PBEsol run on migration of N interstitials along the (111) twin boundary in NiSi with the MnP structure (remark: not checked against measurements) finished: point-defect segregation energy from bulk NiSi (negative if exothermic) = -1.19 eV